Computed values

When neutral Va<sub>O</sub> in trigonal W<sub>2</sub>HfBaK<sub>2</sub>O<sub>9</sub> in P3m1, #156 (O-rich) is calculated with DFT (r2SCAN), the defect formation energy is 6.6 eV.
We ran DFT (r2SCAN) on Li7AsO2 in Fd-3m and found that its computed band gap is 2.9 eV.
When CuTi<sub>3</sub>C<sub>2</sub> MAX phase is calculated with DFT-PBEsol, the density is 5.45 g/cm³, the energy above competing phases is 93 meV/atom and the states at Fermi level is 0.84 per eV per atom.
When trigonal V<sub>4</sub>Ta<sub>3</sub>C<sub>5</sub>As<sub>3</sub> in P3m1, #156 is calculated with DFT (r2SCAN), the density is 8.87 g/cm³, the energy above competing phases is 53 meV/atom, the cohesive energy is 6.52 eV/atom and the states at Fermi level is 0.39 per eV per atom.
We ran DFT (r2SCAN) on a (118) slab of tetragonal Cd<sub>4</sub>Mg<sub>4</sub>Se<sub>3</sub>S<sub>5</sub> in P-4m2, #115 and found that its ionization energy is 6.1 eV.
We ran DFT (r2SCAN) on a (100) slab of tetragonal Ni<sub>16</sub>Ta<sub>6</sub>Ge<sub>3</sub>As<sub>4</sub> in I4/mmm, #139 (no spin) and found that its surface energy is 1.9 J/m2.
We ran DFT (r2SCAN) on monoclinic BeBaGeO<sub>4</sub> in P2<sub>1</sub>/c, #14 and found that its volume is 14 Å³/atom.
When a (010) slab of orthorhombic AlSi<sub>2</sub>C<sub>2</sub>N in Pmn2<sub>1</sub>, #31 (another cut) is calculated with DFT (r2SCAN), the surface energy is 2.6 J/m2.
When tetragonal Ag<sub>2</sub>BaO<sub>4</sub> in I4<sub>1</sub>/a, #88 is calculated with DFT (r2SCAN), the bulk modulus is 97 GPa.
When trigonal Zr<sub>3</sub>Hf<sub>2</sub>CsN<sub>6</sub> in P-3m1, #164 is calculated with DFT (r2SCAN), the shear modulus is 100 GPa and the Young's modulus is 252 GPa.
When Cs2PrTe2Br in P-3m1 is calculated with hybrid DFT (HSE06) (remark: 4f levels left out), the computed band gap is 2.2 eV.
We ran DFT (r2SCAN) on monoclinic Ga<sub>4</sub>Nb<sub>20</sub>As<sub>8</sub>O in Cm, #8 (no spin) and found that its energy of formation is -0.6 eV/atom.
When a (010) slab of MnP-type IrSi in Pnma, #62 is calculated with r2SCAN+rVV10, the surface energy is 2.4 J/m2.
When trigonal Ti<sub>2</sub>Hf<sub>2</sub>Li<sub>2</sub>O<sub>9</sub> in P-3c1, #165 is calculated with DFT (r2SCAN), the density is 5.95 g/cm³, the energy above competing phases is 76 meV/atom and the cohesive energy is 6.65 eV/atom.
When BaZn2O3 in Cmc21 is calculated with r2SCAN+rVV10, the bulk modulus is 103 GPa.
When orthorhombic TiAl<sub>3</sub>N<sub>4</sub> in Pmn2<sub>1</sub>, #31 is calculated with hybrid DFT (HSE06), the computed band gap is 1.9 eV.